Cs₂PbSnI₆ (P4/m, no. 83) by PBE (remark: doubtful: it includes the strain energy of another functional's geometry) → energy of formation -1.14 eV/atom
MnFe₂Co₄Ni₅ (Pmmm, no. 47), +3.6% strain along [001], no Poisson relaxation by r2SCAN+rVV10 → density of states within about 0.4 eV of the Fermi level 0.705 states/eV per atom, spin polarisation near the Fermi level -55.52 %, largest spin moment on one atom 3.322 μB
CaCu5-type SrCu₅, -2% equibiaxial strain in (0001) by LDA (remark: doubtful) → density of states within about 0.2 eV of the Fermi level 0.479 states/eV per atom, energy relative to the unstrained cell 5.073 meV/atom
B8 magnesium telluride, +2% equibiaxial strain in (101̄0) by revPBE → mean electron mass 0.29 m_e